Calculated properties

r2SCAN meta-GGA gives the Ni2Al3 (10-10) surface [P-3m1, trigonal] (D513 structure, 17.3 Å slab, cut between atomic planes 1.16 Å apart, with Al outermost on one side and Ni and Al on the other, reconstructed in a cell of 6.30 × 6.30 Å at 101°) a vacuum work function (on the side cut with Al outermost) of 3.97 eV and a vacuum work function (on the side cut with Ni and Al outermost) of 4.24 eV.